Computed values

At the r2SCAN ΔSCF on r2SCAN+rVV10 geometries level, a surface Ru atom (bonded to O and 9 Ru, and to C of the adsorbate; 1.1 Å below the adsorbate-free surface's top heavy atom) beside intact adsorbed butanal on Ru(0001)-p(2×2)-O (θ = 1/4, hcp sites) (surface concentration Γ = 0.99 nm⁻²) (remark: its lab check passed, but had no case like this) shows a Ru 3d5/2 core-level binding energy (CLBE, Fermi-level reference, aligned to one measured peak) of 279.99 eV, an EB(Ru 3d5/2) − EB(substrate Ru 3d5/2) of -0.01 eV, an initial-state component of the Ru 3d5/2 binding energy shift with respect to the substrate line of -0.02 eV and a final-state contribution to the Ru 3d5/2 core-level shift relative to the substrate peak of 0.01 eV.